Calculated properties

rev-vdW-DF2 predicts that SiI2OCH(CH3)2 adsorbed on Si/Ti-terminated Ti5Si3(0001) (remark: the program warned about an electronic state; some starts fell apart, so it may be short-lived) has a shortest adsorbate-to-substrate O–Ti bond distance of 2.18 angstrom, a shortest adsorbate-to-substrate Si–Ti bond distance of 2.58 angstrom, a shortest adsorbate-to-substrate I–Ti bond distance of 3.01 angstrom, a carbon–carbon bond length in the adsorbate of 1.52 angstrom, a d_C–O of the adsorbed species of 1.47 angstrom and a d_O–Si of the adsorbed species of 1.69 angstrom.